{"formula": "MoNi2", "sg": "Fd-3m", "xc": "EAM (force field)", "longitudinal sound speed in the polycrystalline material [km/s]": 5.189, "polycrystalline shear wave velocity [km/s]": 2.728, "Debye temperature ΘD from the average sound velocity [K]": 388.4}
{"formula": "Mg2SSe4Zn3", "sg": "R3m", "xc": "DFT (r2SCAN)", "lowest zone-center optical phonon frequency (negative if imaginary) [1/cm]": 37.42}
{"formula": "Cu3In2", "sg": "P-3m1", "xc": "DFT (r2SCAN)", "ρ0 × λ (∥ c) [10⁻¹⁶ Ω m²]": 14.26}
{"formula": "Mo3TaTi2", "sg": "Cmmm", "case": "ε_[100] = -1%, uniaxial", "xc": "DFT (PBEsol)", "remark": "without LO-TO splitting", "highest-frequency Γ mode without LO–TO splitting [1/cm]": 259}
{"formula": "delafossite AgAlO2", "sg": "R-3m", "xc": "GW (G0W0@HSE06)", "calculated min. direct gap [eV]": 4.611}
{"formula": "Al3NbRu4", "sg": "Pmmm", "xc": "hybrid DFT (HSE06)", "calculated band gap Eg [eV]": 0.00}
{"formula": "Al5Ga2P4Sb3", "sg": "R3m", "xc": "DFT (r2SCAN)", "ΔHf [eV per atom]": -0.42}
{"formula": "Cu10InSn", "sg": "C2/m", "case": "biaxially strained by -1.6% in the (010) plane", "xc": "PET-MAD-S 1.6 (machine-learned potential)", "lowest zone-center optical phonon frequency (negative if imaginary) [1/cm]": 48.65}
{"formula": "Zn2SSe", "sg": "I-42d", "xc": "DFT (r2SCAN)", "atomic volume [Å³ per atom]": 21.1}
{"formula": "Co3Fe6Ni", "sg": "Amm2", "xc": "SOGGA", "atomic volume [Å³ per atom]": 10.8}
{"formula": "Cd2Hg2Se5Zn", "sg": "R3m", "case": "biaxially strained by +2.4% in the (10-10) plane", "xc": "PET-OMat-S (machine-learned potential)", "atomic volume [Å³ per atom]": 29.7}
{"formula": "Si5Sn", "sg": "P3m1", "xc": "DFT (r2SCAN)", "lowest zone-center optical phonon frequency (negative if imaginary) [1/cm]": 71.84}